First-principles data

La2S2ScTe2 (I4/mmm, no. 139); PBEsol; lowest q = 0 optical phonon frequency ν_opt (minus sign if imaginary): 34.30 cm⁻¹
ordered Ga0.2Al0.8P0.2Sb0.8(100) (Imm2, no. 44), slab thickness = 8.5 Å; WC; VBM depth below vacuum: 4.90 eV
HfPd2P2 (P-3m1), (11-20) surface, 3.9 Å film; HSE06; DOS near EF (about ±0.2 eV): 0.291 states/eV per atom
Al4AuPt (P4/mmm, no. 123); r2SCAN; DOS near EF (about ±0.4 eV): 0.345 states/eV per atom
ordered BiOBr0.5I0.5, Va_Bi^{0} (site 1 of 2) in a sheet, cell size N_atoms = 24; SOGGA (remark: doubtful); workfunction: 7.22 eV
Pb4Se4SnTe(010) (Cm, no. 8), slab thickness = 8.7 Å; HSE12s; VBM depth below vacuum: 4.81 eV
AuI (C2/m, no. 12), nanosheet, 1L; r²SCAN+D3(BJ); electron affinity: 2.95 eV
CrIr7 (Fm-3m, no. 225); PBEsol+DMFT; maximum dynamically screened moment of a d shell in the paramagnetic state: 1.435 Bohr magnetons; largest instantaneous d-electron local moment: 2.491 Bohr magnetons
ordered Ba0.5Sr0.5FeO3 (P4/mmm, no. 123), Va_Ba^{0}, cell size N_atoms = 40; PBEsol+DMFT; maximum dynamically screened moment of a d shell in the paramagnetic state: 3.594 Bohr magnetons; largest instantaneous d-electron local moment: 3.780 Bohr magnetons
AgMg3Y3Zn2 (P-62m, no. 189); SevenNet-l3i5 (machine-learned potential) (remark: doubtful: it relaxed to a cell whose proportions differ from the given one's by over 8%); lowest q = 0 optical phonon frequency ν_opt (minus sign if imaginary): 65.85 cm⁻¹
MnRuIr4 (P2/m); PET-OMat-S (machine-learned potential); formation enthalpy: -0.07 eV atom⁻¹
CrNa3O4 (I-42m, no. 121); PBEsol; cell volume per atom: 14.7 Å3/atom
ScAlGe (Cmcm), (010) surface, 4.9 Å film; HSE06; computed band-gap energy: 0.00 eV
Ag2CoCu2(101) (I4/mmm, no. 139), slab thickness = 8.1 Å; EAM (force field); surface energy σ: 1.47 J m-2
Zn6SeTe5 (Pm), neutral Te vacancy (site 4 of 5), 24-atom cell, from the pure elements; LDA (remark: doubtful: it includes the strain energy of another functional's geometry); defect formation energy: 3.71 eV
CuIrTi4 (P4/mmm, no. 123); HSE06 (remark: doubtful: it includes the strain energy of another functional's geometry); formation enthalpy: -0.46 eV atom⁻¹